DFT results

We ran rev-vdW-DF2 on the elementary step Si2Cl6* → 2 SiCl3* on a TaSi2(10-12) slab with Si termination and 6.5 CH3/nm² precoverage (lateral cell area: 1.53 nm²) (remark: the surface itself rearranges; the barrier may be too low, as DFT didn't follow the whole path) and found that its Si···Si distance in the TS, breaking bond is 4.85 angstrom, its absolute value of the transition-state imaginary frequency, frozen slab is 21 cm^-1, its net adsorbate charge at the transition state from Bader analysis is -1.01 e and its ZPVE correction to the forward barrier height is -0.10 eV.